r²SCAN ΔSCF run on low-density amorphous InGaZnO4 (4.75 g/cm³), nearest metal to an H on metal at an O vacancy holding one H (charge -1; with two electrons trapped on metals) (remark: not checked against measurements; a learned potential made the glass; some sites may ionize in a larger cell; most sites are probably less stable than at charge +1) finished: scatter (1σ) of the core-level Zn 2p binding-energy shift (over 5 sites where that is Zn) = 0.42 eV
HSE06 ΔSCF on r²SCAN geometries run on a-In–Ga–Zn–O with cation ratio In:Ga:Zn = 3:1:2, nearest metal to an H on metal at an O vacancy holding one H (charge +1) (remark: not checked against measurements; a learned potential made the glass; some sites include a lasting rearrangement of the glass) finished: scatter (1σ) of the core-level Zn 2p binding-energy shift (over 9 sites where that is Zn) = 0.18 eV